cinnabar-phase CdTe, +1% strain along the [1$\bar{1}$00] axis, no transverse cell relaxation by hybrid DFT (HSE06) → computed E$_{g}$ (direct) 0.880 eV, strain energy 0.621 meV atom⁻¹, stress along the uniaxial loading direction (positive for tension) 0.632 GPa [measured: unstrained CdTe (cubic, F-43m): band gap 1.44 eV (direct)]
InAlO$_{3}$ [#160], +0.5% axial strain in the [11$\bar{2}$0] direction by DFT-PBEsol → volume 10.9 Å^3/atom